Compound  Space group  Functional  Result
Ca2NiPtGa  Cm  r2SCAN-L  density of states within about 0.4 eV of the Fermi level 0.512 states/eV per atom; energy of mixing from Ca2Ni2Ga and Ca2Pt2Ga in the Immm structure -16.64 meV/atom
Au$_2$Ag$_2$La  Immm, no. 71  vdW-DF-C09  density of states within about 0.4 eV of the Fermi level 0.403 states/eV per atom; highest zone-centre vibration of the computed cell 216.6 cm⁻¹
Cu$_6$TeSe$_6$  R$\bar{3}$m, no. 166  HSE06  density of states within about 0.4 eV of the Fermi level 0.314 states/eV per atom
BiAg$_3$  Pmmn, no. 59  PBEsol  density of states within about 0.4 eV of the Fermi level 0.323 states/eV per atom; shear modulus (Hill average) 18.09 GPa; Young's modulus (Hill average) 50.74 GPa; highest zone-centre vibration of the computed cell 148.1 cm⁻¹; Poisson's ratio (Hill average) 0.402; longitudinal speed of sound in a polycrystal 3.147 km/s